{"compound": "Cu2HgSiSTeSe2", "space_group": "Cm", "method": "HSE03", "mixing energy relative to Cu2HgSiSSe3 and Cu2HgSiSTe3 in the Cm structure [meV atom⁻¹]": 5.542}